Calculated properties

Crystal	Space group	experiment	Method	Bulk modulus [GPa]
In5Ga2AsSb6	R3m	-	PET-OMat-S (machine-learned potential)	38
Se	No. 221	Se (P3121): bulk modulus = 8.3 GPa (298 K)	vdW-DF2	53